Task: estimate the rev-vdW-DF2//r2SCAN+rVV10 result for the reaction H(g) → H(surface) on H/Au(100) with 5.9 H atoms nm⁻² adsorbed on the originally clean surface (1.34 nm² slab cell) (remark: r2SCAN+rVV10 missed its lab check).
Answer: avg. reaction energy, zero to current coverage -2.36 eV